hybrid DFT (HSE06) run on an O vacancy near the interface of ZrO2/SiO2 on Si(001), 1.8 Å into the amorphous ZrO2 from interface 3, the second interface of SiO2 with ZrO2, at a site bonded to 3 Zr (remark: one site in one model; this method missed its lab check) finished: isotropic Zr-91 hyperfine coupling of the atom with the most spin (charge state +1) = -135.6 MHz
hybrid DFT (HSE06) run on an O vacancy near the interface of orthorhombic Hf0.5Zr0.5O2(100) on amorphous Al2O3, 2.1 Å into the orthorhombic Hf0.5Zr0.5O2 from interface 2, at a site bonded to 1 Hf + 2 Zr (remark: one site in one model; this method missed its lab check) finished: isotropic Zr-91 hyperfine coupling of the atom with the most spin (charge state -1) = 31.8 MHz